We ran r²SCAN on CoSn2 (space group I4/mcm, No. 140) and found that its incompressibility is 105 GPa.
We ran r2SCAN+rVV10 on InSnTe2 (space group R-3m, No. 166) and found that its incompressibility is 48 GPa.